Calculated properties

Formula & Case & Functional & Remark & Mean O 1s ΔBE (initial state, same atoms, defective minus defect-free) [eV] \\
\hline
non-crystalline InGaZnO$_4$ formed by cooling at 270 kelvin per picosecond & 12 O atoms (those within 4 Å of the defect) at an O vacancy holding one H (charge +1; as H on metal; the missing O was bonded to 2 In and 2 Zn; nearest metals Zn at 1.7 Å, Zn at 2.0 Å, In at 2.1 Å, In at 3.0 Å and In at 3.5 Å) & r2SCAN & not checked against measurements; a learned potential made the glass; without the cell's charged background, about 0.2 eV higher per unit of positive charge & 0.09 \\